DFT results

AlGa$_3$S$_4$I$_4$ (No. 8) | HSE06+D3(BJ) | calculated band gap: 2.12 eV
TaW2Mo (Fm-3m), neutral Mo vacancy, 32-atom cell | PBEsol+DMFT | largest lasting moment of a d shell in the paramagnet: 0.053 μB | largest instantaneous moment of a d shell: 1.731 μB